First-principles data

Task: estimate the r²SCAN result for PdAuIn4 (P4/mmm).
Answer: heat of formation -0.40 eV per atom

Task: estimate the r²SCAN result for hexagonal Sc3N (P63/mcm, no. 193).
Answer: heat of formation -0.98 eV per atom

Task: estimate the GGA-PBEsol result for rhombohedral In2Al5As5Bi2 (R3m, no. 160).
Answer: heat of formation -0.18 eV per atom

Task: estimate the PET-OMat-S (machine-learned potential) result for tetragonal Ru4Ni2AlGa5 (I4mm, no. 107).
Answer: heat of formation -0.37 eV per atom

Q: What does r2SCAN+D3(BJ)-ATM give for hexagonal Zr4InO2S (P-6m2, no. 187)?
A: The heat of formation is -1.83 eV per atom.

Q: What does DFT-LDA give for InScO3 (R3c)?
A: The heat of formation is -2.88 eV per atom.

Q: What does TM give for half-Heusler YPdSb (F-43m)?
A: The heat of formation is -1.11 eV per atom.

Task: estimate the HSE result for tetragonal Fe3InAl2 (P4/mmm, no. 123) (remark: doubtful: the cell isn't fully relaxed).
Answer: heat of formation 0.05 eV per atom

Q: What does DFT-LDA give for YNiNS (R-3m) (remark: doubtful: it includes the strain energy of another functional's geometry)?
A: The heat of formation is -1.06 eV per atom.

Task: estimate the PET-MAD-S 1.6 (machine-learned potential) result for orthorhombic ScZr2N3 (Immm, no. 71).
Answer: heat of formation -2.10 eV per atom

Q: What does rSCAN give for orthorhombic Ti2V2CN3 (Imm2, no. 44) (remark: doubtful: it includes the strain energy of another functional's geometry)?
A: The heat of formation is -1.40 eV per atom.

Task: estimate the DFT-LDA result for hexagonal Ir2Si (P-62m, no. 189) (remark: doubtful: it includes the strain energy of another functional's geometry).
Answer: heat of formation -0.30 eV per atom